DFT results

Q: What does r2SCAN+rVV10 give for Al2O2ClF in P21?
A: The net magnetization is 0.00 μB per atom.

Task: estimate the r2SCAN meta-GGA result for Mo3P2Ta2W in Fmm2.
Answer: net magnetization 0.00 μB per atom

Task: estimate the DFT (PBE) result for CsF in F-43m.
Answer: net magnetization 0.00 μB per atom

Q: What does r2SCAN meta-GGA give for chalcopyrite AgFeSe2 in I-42d?
A: The net magnetization is 0.00 μB per atom.

Task: estimate the r2SCAN meta-GGA result for La2MnN4Si in P2221.
Answer: net magnetization 0.00 μB per atom

Task: estimate the r2SCAN meta-GGA result for TiZn2 in P6/mmm.
Answer: net magnetization 0.00 μB per atom

Task: estimate the r2SCAN meta-GGA result for Cd3La2Pb3 in Pmmm.
Answer: net magnetization 0.00 μB per atom

Task: estimate the DFT (PBE) result for Np2Rh2Sn in P4/mbm.
Answer: net magnetization 0.00 μB per atom

Q: What does r2SCAN meta-GGA give for Al2CuFe in I4/mmm?
A: The net magnetization is 0.00 μB per atom.

Task: estimate the HSE06 hybrid DFT result for TlSe-type InKS2.
Answer: net magnetization 0.00 μB per atom

Task: estimate the DFT (PBE) result for W8AlGe in R-3m.
Answer: net magnetization 0.00 μB per atom

Q: What does r2SCAN meta-GGA give for Ac3NS3 in P63/m?
A: The net magnetization is 0.00 μB per atom.